Calculated properties

When a substitutional B impurity at the C site (BC) in CGe₅Si₂ (Cmm2) (sublattice concentration 1/4) is calculated with GFN1-xTB (tight binding), the DOS within ~0.4 eV of EF is 0.342 states/eV per atom.